DFT results

According to r2SCAN+rVV10, C16H12N2O5Pb (space group C2/c) has a nearest-neighbour bond length d(H–C) of 1.08 Å, a nearest-neighbour bond length d(C–O) of 1.25 Å, a nearest-neighbour bond length d(N–C) of 1.32 Å, a C–C nearest-neighbor distance of 1.36 Å and a nearest-neighbour bond length d(N–Pb) of 2.55 Å.
At the r2SCAN level, MnCoPtAl (space group F-43m) shows a bulk modulus B of 186 GPa.
According to r2SCAN, WSnPbO6 (space group P-31c) has an n-type DOS effective mass of 0.76 m_0, an effective density of states in the conduction band at 300 K of 1.7e+19 per cm³, an energy offset of the second conduction band from the first of 0.02 eV, a hole effective mass of 0.71 m_0, a hole density-of-states effective mass of 0.70 m_0 and an effective DOS N_v (T = 300 K) of 1.5e+19 per cm³.
At the r2SCAN level, Al3GaMn (space group Imma) shows a maximum sphere-projected spin moment of 2.29 μ_B.
At the HSE06 level, Fe2HgCl8 (space group C2/m) shows a size of the largest magnetic moment inside any iron atomic sphere of 3.90 μ_B and a size of the largest magnetic moment inside any chlorine atomic sphere of 0.19 μ_B.
According to r2SCAN, Al10Co2La (space group Cmcm) has a La 5d PDOS at E_F (states/eV/La atom) of 0.58, a La 4f PDOS at E_F (states/eV/La atom) of 0.11, a Co 3d PDOS at E_F (states/eV/Co atom) of 0.56 and an Al 3p PDOS at E_F (states/eV/Al atom) of 0.16.
At the r2SCAN level, CoFeNb (space group Imma) shows a n(Nb 4d) per atom summed over filled states of 4.4, a Nb 4d-band center vs. E_F (occupied states) of -2.16 eV, a n(Fe 3d) per atom summed over filled states of 6.7, a Fe 3d-band center vs. E_F (occupied states) of -2.91 eV, a n(Co 3d) per atom summed over filled states of 7.7 and a Co 3d-band center vs. E_F (occupied states) of -2.73 eV.
According to r2SCAN, Ga6InCa2 (space group P-3m1) has a real permittivity ε′ at 633 nm of -15 and an imaginary part of the relative permittivity at 633 nm of 28.
According to r2SCAN, Y6P3SeS2 (space group C2/m) (remark: metallic, and in good metals electrons carry most of the heat) has a B/G of 1.49, a longitudinal sound velocity of 6.01 km s⁻¹, a sound velocity v_T (shear mode) of 3.57 km s⁻¹, an average speed of sound of 3.96 km s⁻¹, a Debye temperature (Θ_D) of 417 K and a κ_L,min of 0.92 W/(m·K).
According to r2SCAN, CrB-type SrGe has a Sr 4d PDOS at E_F (states/eV/Sr atom) of 0.29, a Ge 4s PDOS at E_F (states/eV/Ge atom) of 0.029 and a Ge 4p PDOS at E_F (states/eV/Ge atom) of 0.16.
According to r2SCAN, KLi2CrH6 (space group Pnnm) has a valence-band separation E_v1 − E_v2 within the VBM spin channel of 0.07 eV.
At the r2SCAN+rVV10 level, Ta3Se4S2 (space group P3m1) shows an avg. Bader vol. (Ta) of 13.5 Å^3, an avg. Bader vol. (Se) of 26.7 Å^3 and an avg. Bader vol. (S) of 25.5 Å^3.